Calculated properties

V2MnPd6 (C2/m)
functional: r2SCAN meta-GGA
Drude plasma frequency: 2.94 eV
rms electron group velocity at E_F: 2.30 ×10⁵ m/s
bulk resistivity × electron mean free path: 16.3 ×10⁻¹⁶ Ω m²
ħω_p,min: 2.72 eV
maximum plasma frequency: 3.18 eV
resistivity–mean free path product along the best axis: 14.6 ×10⁻¹⁶ Ω m²